gas-phase dissociation C2F5CH2OH⁻ (in loosely held pieces) → C2F5 + CH2OH⁻, parent molecule: 2,2,3,3,3-pentafluoro-1-propanol by ωB97M-V//ωB97X-D3(BJ) (remark: not checked against measurements) -> dissociation energy at 0 K 4.38 eV
gas-phase dissociation SiMe(OH)3⁺ → Si(OH)3 + CH3⁺ by ωB97M-V//ωB97X-D3(BJ) (remark: not checked against measurements) -> dissociation energy at 0 K 4.02 eV
gas-phase dissociation n-Si4H10⁻ → SiH3SiH2SiH2SiH2 + H⁻, parent molecule: tetrasilane by ωB97M-V//ωB97X-D3(BJ) (remark: not checked against measurements) -> dissociation energy at 0 K 3.12 eV
gas-phase dissociation InMe2(OMe)⁺ → InMe(OMe) + CH3⁺ by ωB97M-V//ωB97X-D3(BJ) (remark: not checked against measurements) -> dissociation energy at 0 K 4.18 eV
gas-phase dissociation SiH3F⁺ (in loosely held pieces) → SiH2F⁺ + H by ωB97M-V//ωB97X-D3(BJ) (remark: not checked against measurements) -> dissociation energy at 0 K 0.87 eV
gas-phase dissociation WO2(NMe2)⁺ → WO(NMe2) + O⁺ by ωB97M-V//ωB97X-D3(BJ) (remark: not checked against measurements) -> dissociation energy at 0 K 12.99 eV
gas-phase dissociation Ge(CH2Ph)Cl3⁻ → Ge(CH2Ph)Cl2⁻ + Cl by ωB97M-V//ωB97X-D3(BJ) (remark: not checked against measurements) -> dissociation energy at 0 K 2.26 eV
the gas-phase dissociation InH2(OMe)⁺ → InH2 + OCH3⁺ (rearranged) by ωB97M-V//ωB97X-D3(BJ) (remark: not checked against measurements) -> dissociation energy at 0 K 1.73 eV
gas-phase dissociation Zn(OAc)2⁺ (rearranged) → Zn(OAc) + OAc⁺ (rearranged) by ωB97M-V//ωB97X-D3(BJ) (remark: not checked against measurements) -> dissociation energy at 0 K 2.22 eV
fragmentation of gaseous SiCl(NH<sub>2</sub>)⁺ to Si(NH<sub>2</sub>)⁺ and a neutral Cl atom by ωB97M-V//ωB97X-D3(BJ) (remark: not checked against measurements) -> dissociation energy at 0 K 2.22 eV
the gas-phase dissociation AlMe2(NEtMe)⁻ → AlMe2 + NEtMe⁻ by ωB97M-V//ωB97X-D3(BJ) (remark: not checked against measurements; the ion is at best metastable) -> dissociation energy at 0 K 3.24 eV
gas-phase dissociation ZnCl2(OMe2)⁺ → ZnCl2⁺ + Me2O by ωB97M-V//ωB97X-D3(BJ) (remark: not checked against measurements) -> dissociation energy at 0 K 2.38 eV